Simulation summary

Li3PS4 (lithium tetrathiophosphate) (space group P-43m); B1WC; theoretical Eg (direct): 4.444 eV
SrVF6 (space group R-3m); DFT-HSE06 (remark: doubtful: the cells may differ in a second way, such as a distortion that only some of them made, so their differences needn't come from the stated change; without LO-TO splitting); ω_max(Γ): 644 cm^-1
Y2CoSn3 (space group Cm); PET-OMat-S (machine-learned potential); average volume per atom: 23 Å3/atom
NbPtSi (space group P63mc); DFT-PBEsol; bulk modulus B: 203 GPa
Al4PtNi (space group Cmmm); DFT-r2SCAN; softest optical mode frequency at q = 0 (negative if unstable): 92.90 cm^-1
LuZrTi2P2 (space group I4mm); HSE12s; average volume per atom: 17 Å3/atom
PtNiSi2 (space group Pmc21), with the lattice vectors of CoNiSi2; rev-vdW-DF2; theoretical Eg: 0.0 eV
VRhPtZn (space group I-4m2); DFT-HSE06 (remark: doubtful); average volume per atom: 14 Å3/atom
YPd6Al (space group P4/mmm); DFT-PBEsol; bulk modulus B: 164 GPa
ordered Cd0.4Hg0.4Zn0.2Se (space group Cm); DFT-HSE06; average volume per atom: 28 Å3/atom
CuAlSn2O6 (space group R3); r2SCAN+rVV10; formation energy per atom: -1.9 eV per atom
CaIrZn (space group Imma); DFT-PBEsol; bulk modulus B: 114 GPa
HgZn4Te3S2 (space group P1); DFT-HSE06; theoretical Eg: 1.9 eV
CaAuZn2Sn (space group Fmm2); DFT-r2SCAN; average volume per atom: 21 Å3/atom
AlSiSe (space group R-3m); rev-vdW-DF2; hole eff. mass (directional harmonic avg.): 0.335 m_0; Hill-averaged shear modulus GH: 21.97 GPa; VRH-averaged elastic modulus E: 54.86 GPa; C11: 110.5 GPa; C12: 30.41 GPa
BaCdTiSe4 (space group P4/nbm); SevenNet-0 (machine-learned potential); C44: 7.23 GPa; Hill-averaged Poisson ratio: 0.310; vL (polycrystal): 2.570 km s⁻¹; S-wave velocity of the polycrystalline material: 1.349 km s⁻¹; ΘD (elastic): 140.7 K
Cu4AgIn (space group Cmmm); rev-vdW-DF2; formation energy per atom: 0.0 eV per atom
NbV2Al3 (space group C2/m); HISS; D(E) averaged from about 0.2 eV below to about 0.2 eV above EF: 0.364 states/eV per atom
BaYSb (space group P4/nmm); DFT-PBEsol; (ρλ)_c: 32.59 10⁻¹⁶ Ω m²; Hill-averaged Poisson ratio: 0.330; vL (polycrystal): 2.899 km s⁻¹; S-wave velocity of the polycrystalline material: 1.462 km s⁻¹; ΘD (elastic): 149.9 K
Zn5SSe2Te2 (space group R3m); DFT-r2SCAN; average volume per atom: 20 Å3/atom
ZrNb2ReS8 (space group P3m1), +1.6% biaxial strain in (0001), no Poisson relaxation; v2-sregTM; D(E) averaged from about 0.4 eV below to about 0.4 eV above EF: 0.604 states/eV per atom; spin polarisation near the Fermi level: 0.13 %; maximum local spin moment: 0.246 Bohr magnetons
TeAsF (space group P3m1); DFT (LDA); Hill-averaged shear modulus GH: 20.93 GPa; VRH-averaged elastic modulus E: 54.94 GPa; C11: 120.2 GPa; C12: 46.60 GPa; C13: 39.49 GPa
SrCu2GeP (space group I4mm); DFT (LDA); average volume per atom: 16 Å3/atom
TaPt8 (space group I4/mmm), +1.6% [100] uniaxial strain; DFT-r2SCAN (remark: without LO-TO splitting); ω_max(Γ): 176 cm^-1
cubic cadmium(II) telluride; PET-MAD-S 1.6+D3(BJ) (machine-learned potential) (remark: doubtful); directionally averaged lattice thermal conductivity κL at 300 K: 5.040 W m⁻¹ K⁻¹; κl,avg (300 K, no isotope scattering): 5.149 W m⁻¹ K⁻¹; vs lab value: thermal conductivity = 0.06 W/(cm K) (298 K, approximate value)
Sr3S2Se (space group P-3m1); DFT-PBEsol; hole eff. mass (directional harmonic avg.): 0.511 m_0; Hill-averaged shear modulus GH: 32.65 GPa; VRH-averaged elastic modulus E: 80.57 GPa; C11: 91.40 GPa; C12: 25.84 GPa
AgIn2AlF6 (space group Fm-3m); HLE16; theoretical Eg (direct): 4.366 eV
In2Al2PAs3 (space group R3m); vdW-DF-C09; average volume per atom: 25 Å3/atom
Ru8Ga (space group I4/mmm), with the lattice vectors of Cu8Ga; DFT-PBEsol; D(E) averaged from about 0.2 eV below to about 0.2 eV above EF: 0.692 states/eV per atom
Cd2HfSnO6 (space group R3), +3% biaxial strain in (0001), no Poisson relaxation; DFT-r2SCAN (remark: without LO-TO splitting); ω_max(Γ): 683 cm^-1
NbZn (space group P4/mmm); optB88-vdW; bulk resistivity × MFP, basal plane: 7.699 10⁻¹⁶ Ω m²; (ρλ)_c: 21.44 10⁻¹⁶ Ω m²
Te4Sb3AsCl4 (space group Cm); PET-MAD-S 1.6+D3(BJ) (machine-learned potential); formation energy per atom: -0.5 eV per atom